Computed values

Formula & Space group & Method & Result \\
\hline
TaKB$_{2}$O$_{6}$ & Pmn2$_{1}$, orthorhombic & HSE06 & computed E$_{gap}$ 5.29 eV \\
La2NiPdSb2 & P-6m2 & r²SCAN & ⟨V$_{Bader}$⟩(La) 22.7 Å3; ⟨V$_{Bader}$⟩(Ni) 19.1 Å3; ⟨V$_{Bader}$⟩(Pd) 23.3 Å3; ⟨V$_{Bader}$⟩(Sb) 30.3 Å3 \\